K(110) on BaO-ended BaTiO3(001) (cubic perovskite structure) by r²SCAN+rVV10 with HSE06 band edges -> n-SBH 0.319 eV
I-42d MgGeP2(001) on Pnma YCuS2(100) by r²SCAN+rVV10 with HSE06 band edges -> band offset VBM(MgGeP2) − VBM(YCuS2) 0.484 eV, band offset CBM(MgGeP2) − CBM(YCuS2) -0.0817 eV
rhombohedral NaScO2(0001)/rhombohedral YOF(0001) heterostructure by r²SCAN+rVV10 with HSE06 band edges -> band offset VBM(NaScO2) − VBM(YOF) 3.86 eV, band offset CBM(NaScO2) − CBM(YOF) 2.99 eV
tetragonal AlInP2(112) [zincblende (110)] with a rhombohedral MoS2(0001) overlayer by r²SCAN+rVV10 -> W_sep 0.263 J/m^2, shortest interfacial contact distance 3.29 angstrom, interface dipole (ID) 0.0681 eV
Cr3Si–InAlAs2(001) interface by DFT-r2SCAN -> γ_int 1.98 J/m^2
IrMo on amorphous SiO2 by DFT-r2SCAN (remark: a learned potential made the glass) -> Φm,eff 4.36 eV, vacuum WF of the gate electrode with the dielectric removed 4.37 eV, work of separation with slabs frozen at the interface geometry 1.45 J/m^2
CoSi2–InGaAs2(110) interface by r²SCAN with HSE06 band edges (remark: this method failed a lab check: a barrier's change between two contacts on one III–V crystal; this method failed a lab check: a barrier's change between two nitrides or other such compounds on Si or Ge) -> n-SBH -0.0762 eV, p-SBH 0.595 eV
R-3c Fe2O3(0001) on P-3c1 Mg4Nb2O9(0001) by r²SCAN+rVV10 -> W_sep 2.65 J/m^2, shortest interfacial contact distance 2.11 angstrom, interface dipole (ID) 1.59 eV
columbite CaNb2O6(100)/defect chalcopyrite ZnAl2Se4(100) heterostructure by r²SCAN+rVV10 with HSE06 band edges -> band offset VBM(CaNb2O6) − VBM(ZnAl2Se4) 2.20 eV, band offset CBM(CaNb2O6) − CBM(ZnAl2Se4) 4.25 eV
hexagonal K3Bi(10-10)/hexagonal ZnO(10-10) heterostructure by r²SCAN+rVV10 with HSE06 band edges -> band offset VBM(K3Bi) − VBM(ZnO) 2.56 eV, band offset CBM(K3Bi) − CBM(ZnO) 0.209 eV
tetragonal SnO2(101) with a tetragonal TiAl3(101) overlayer by r²SCAN+rVV10 (remark: this method failed a lab check: work of separation) -> W_sep 3.99 J/m^2
cubic YMg(100) with a fcc Pt(100) overlayer by r²SCAN+rVV10 -> W_sep 4.90 J/m^2, shortest interfacial contact distance 2.60 angstrom, interfacial contact potential 2.78 eV